Formula & Symmetry & System & Theory & Result \\
\hline
La2YHf & Pmmm & - & r2SCAN+SOC & electronic density of states near the Fermi level (within about 0.2 eV) 1.171 states/eV per atom; ⟨vF⟩ 3.149 10⁵ m/s \\
Ni₄AuCuSn₂ & #38 & - & SOGGA & electronic density of states near the Fermi level (within about 0.2 eV) 0.591 states/eV per atom \\
HfTaWMo & Pm & - & TM & electronic density of states near the Fermi level (within about 0.2 eV) 0.976 states/eV per atom; ⟨vF⟩ 4.220 10⁵ m/s \\
In₄AlN₂As₃ & #160 & - & MS1 & electronic density of states near the Fermi level (within about 0.2 eV) 0.124 states/eV per atom \\
Hf₅Zn & #189 & - & HSE06 & electronic density of states near the Fermi level (within about 0.2 eV) 0.395 states/eV per atom \\
CaZn₂ & #74 & - & optB88-vdW & electronic density of states near the Fermi level (within about 0.2 eV) 0.547 states/eV per atom \\
Co₂AlGe & #123 & in the Co₂AlSi lattice & PBEsol & electronic density of states near the Fermi level (within about 0.2 eV) 0.411 states/eV per atom; ⟨vF⟩ 4.251 10⁵ m/s; spin polarization near EF 14.51 %; max. atomic spin moment ms 0.589 μ_B \\
SrZn4Si3 & P4/mmm & on the lattice of CaZn4Si3 & r²SCAN & electronic density of states near the Fermi level (within about 0.2 eV) 0.186 states/eV per atom \\
SrLaAg₂Ga₂ & #164 & uniaxial strain ∥ [112̄0]: +2.4% & WC & electronic density of states near the Fermi level (within about 0.2 eV) 0.905 states/eV per atom \\
Rh5Pt & P4/mmm & - & HSE06 & electronic density of states near the Fermi level (within about 0.2 eV) 0.920 states/eV per atom \\
VWO₅ & #38 & - & optB86b-vdW+SOC & electronic density of states near the Fermi level (within about 0.2 eV) 0.351 states/eV per atom; max. atomic spin moment ms 0.819 μ_B; highest atom-resolved orbital moment mL in absolute value 0.025 μ_B \\
Mg₄Rh₃Cu & #166 & - & optB88-vdW & electronic density of states near the Fermi level (within about 0.2 eV) 0.347 states/eV per atom \\